formula & space group & case & method & remark & result & lab value \\
\hline
IrCo3Al4 & P4/mmm & Al_{Co}^0 defect (site 3 of 3), 32-atom supercell & DFT-PBEsol & - & DOS spin polarization near EF 1.90 %; net spin magnetic moment per cell 0.432 Bohr magnetons; max. atomic spin moment ms 0.122 Bohr magnetons & - \\
Li2Sr2AsP & Pmc21 & - & PET-OMAD-S (machine-learned potential) & - & E_form -1.0 eV/atom & - \\
YPt2Cu & P4/mmm & neutral H interstitial, 32-atom cell & DFT-r2SCAN & - & near-Fermi-level density of states (DOS, window half-width ≈ 0.4 eV) 0.191 states/eV per atom & - \\
Cs2AlH3F2 & Amm2 & - & SevenNet-l3i5 (machine-learned potential) & - & average volume per atom 22 Å^3/atom & - \\
Nb3SiC & Cmcm & N_{C} defect, 1 of 6 replaced & DFT-r2SCAN & - & lattice parameter a 3.329 Å; cell length b 10.42 Å; lattice parameter c 8.266 Å; doped-site bond distance d_avg, averaged over the 6 nearest neighbours 2.202 Å; ΔV/V (per-atom volumes) -0.358 % & - \\
Mn2Ge & I4/mmm & - & DFT-r2SCAN & - & average volume per atom 15 Å^3/atom & - \\
Hf2Cu2Ga & P4/mbm & V_{Cu}^0 defect, relative to the pure elements, supercell of 30 atoms & DFT-r2SCAN & - & formation energy E_f 1.2 eV & - \\
CoCr2Se4 & C2/m & (110) slab, slab thickness = 3.4 Å & MACE-MPA-0 (machine-learned potential) & - & surface energy per unit area 0.4 J/m2 & - \\
LaAl2C2 & P-3m1 & V_{C}^0 defect, 30-atom supercell & DFT-r2SCAN & - & near-Fermi-level density of states (DOS, window half-width ≈ 0.4 eV) 0.252 states/eV per atom & - \\
MgAl2O4 & R3m & - & DFT-PBEsol & - & static dielectric constant 9 & MgAl2O4 (spinel, Fd-3m): static permittivity 8.4 \\
CsTcF6 & R-3m & - & DFT (LDA) & - & calculated VBM–CBM gap 0.0 eV & - \\
FeN2 & Pnnm & - & PBEsol+DMFT & - & maximum PM-phase persistent d-shell moment 0.789 Bohr magnetons; maximum instantaneous local moment of a d shell 1.764 Bohr magnetons; quasiparticle mass enhancement 2.000 & - \\
Ta8Pd & - & (100)-oriented film, roughly 10 Å in thickness, outermost Ta sites occupied by Ti & DFT-r2SCAN & - & near-Fermi-level density of states (DOS, window half-width ≈ 0.2 eV) 0.978 states/eV per atom; DOS spin polarization near EF 11.06 % & - \\
FeAg2CuO4 & P2/m & Ag_{Cu}^0 defect, 32-atom supercell & DFT-r2SCAN & doubtful & net spin magnetic moment per cell 4.004 Bohr magnetons; max. atomic spin moment ms 1.638 Bohr magnetons & - \\
Hf5AlPb2 & I4/mcm & - & optPBE-vdW & doubtful: it includes the strain energy of another functional's geometry & E_form -0.2 eV/atom & - \\
Co7Cu2Ag & Amm2 & - & PET-OMat-S (machine-learned potential) & - & E_form 0.2 eV/atom & - \\
BaSr2Fe2SnO9 & P-3m1 & - & DFT-r2SCAN & - & average volume per atom 12 Å^3/atom & - \\
Co3NiPt4Se16 & P1 & - & DFT-PBEsol & doubtful: it includes the strain energy of another functional's geometry & CoPtSe4–NiPtSe4 mixing energy (P1 endmembers as reference) -4.292 meV/atom & - \\
VCr & Imma & - & DFT-PBEsol & - & average volume per atom 12 Å^3/atom & - \\
Zr3Ga5 & Cmcm & (100) slab, slab thickness = 8.8 Å & DFT-r2SCAN & - & surface energy per unit area 2.0 J/m2 & - \\
Sn4Ge4SeS7 & P1 & - & r²SCAN+rVV10 & doubtful & hole effective mass (harmonic mean over directions) 0.737 m_0 & - \\
La2Rh2In & P4/mbm & (100) slab, slab thickness = 3.8 Å & MS-B86bl & doubtful: it includes the strain energy of another functional's geometry & surface energy per unit area 0.9 J/m2 & - \\
MgHg3STe3 & Amm2 & - & DFT-r2SCAN & - & average volume per atom 33 Å^3/atom & - \\
Nb5Mo4 & I4/mmm & (100) slab, slab thickness = 14.4 Å & DFT-r2SCAN & - & E_vac − EF 3.9 eV & - \\